monoclinic HfO2 [P21/c], S on O's site next to Zr on Hf's site
functional: HSE06 hybrid DFT
remark: S_O–Zr_Hf(+6) has rearranged away from the named sites; S_O–Zr_Hf(+6) may not be converged
metastable (5+/6+) transition level above the valence band: 1.50 eV
metastable (5+/6+) transition level below the conduction band: 4.18 eV